| Compound | System | Method | Remark | Fermi-level-independent charge state in the band gap of amorphous Si3N4 [e] |
|---|---|---|---|---|
| interstitial sodium near the interface of SiO2 on Si3N4 | 4.8 Å into the amorphous Si3N4 from interface 2, bonded to 1 H + 3 N at charge +1 | TASK | one site in one model; shallow levels aren't counted | 1 |